Calculated properties

According to HSE06 on r²SCAN geometries, an O atom (bonded to 1 In and 3 Zn at 1.90 to 2.20 Å) in amorphous InGaZnO4 of low density (5.53 g/cm³) (defect-free, quenched sample 5) (remark: such values missed their lab check; a learned potential made the glass) has a C_Q(¹⁷O) of 2.88 MHz.